Computed values

r2SCAN gives Ag at the (21-31) twin boundary in hcp Ru (substituting for Ru 2.4 Å from the boundary plane, one solute atom per 0.93 nm²) (remark: this method missed its lab check) a segregation energy ΔE_seg from a bulk Ru substitutional site (negative if bound) of -0.44 eV.